Simulation summary

rock-salt MgO, substitutional Au on the Mg site (Au_{Mg}), in the q = -1 charge state; HSE; shortest Au–O distance around Au (×6) 2.31 Å; Au–O bond-stretching force constant (6 nearest O neighbours) 5.0 eV/Å²
β-N4Si3 [#176], N vacancy defect paired with substitutional Ge on the Si site (Vac_{N}–Ge_{Si}), 3-fold Si-coordinated N site, mean distance 1.73 Å, total magnetic moment 0 μB for q = +1 and 1 μB for q = 0, metastable configuration for q = +1; r²SCAN + one-dimensional multiphonon theory with HSE06 coupling (remark: from an extrapolated curve; other routes probably dominate; depends on where the coupling is taken; such values missed their lab check badly, and real capture can be far faster); direct nonradiative multiphonon electron capture cross section at T = 300 K, initial charge state +1 1.9e-22 cm²